Computed values

formula, space group, system, theory, remark, result
interstitial Na in amorphous ZrB₂, -, "relaxed from the largest voids, mean over sites", DFT-r2SCAN, a learned potential made the glass, QTAIM charge of Na at the saddle point of the hop with the smallest migration barrier 0.72 e; atoms-in-molecules (AIM) volume of Na at the saddle of the easiest diffusion jump 7.1 Å³; atomic magnetic moment of Na at the saddle of the minimum-barrier hop 0 μB; first-neighbor distance of Na at the saddle of the hop with the lowest activation energy 2.29 Å
Ru-site Na in amorphous Ru₇₂B₂₈, -, mean over sites, DFT-r2SCAN, a learned potential made the glass, Bader partial charge of sodium 0.74 e; volume enclosed by the zero-flux surfaces around Na 6.2 Å³; magnetic moment on Na 0 μB; separation of the sodium atom from its closest neighbor 2.40 Å
N₂TaTi, I4₁/amd, "interstitial Na (Naᵢ) diffusion, an ordered alloy", DFT-r2SCAN, -, QTAIM (Bader) net atomic charge of Na at the saddle point 0.76 e; local magnetic moment on Na in the transition state 0 μB; saddle-point relaxation volume 20.7 Å³; shortest Na-N interatomic distance at the saddle point 1.95 Å; shortest Na-Ti interatomic distance at the saddle point 2.06 Å
titanium silicon carbide, P6₃/mmc, "Na_Ti, the lowest of the inequivalent sites", DFT-r2SCAN, -, partial charge on sodium from Bader analysis 0.79 e; magnetic moment on the Na atom 0 μB; relaxation volume 8.9 Å³; nearest Na–C separation 2.41 Å; nearest Na–Si separation 2.83 Å; nearest Na–Ti separation 3.10 Å